First-principles data

crystal & symmetry & theory & volume [Å³/atom] \\
\hline
CrOF$_2$ & Cc & r2SCAN+rVV10 & 10.6 \\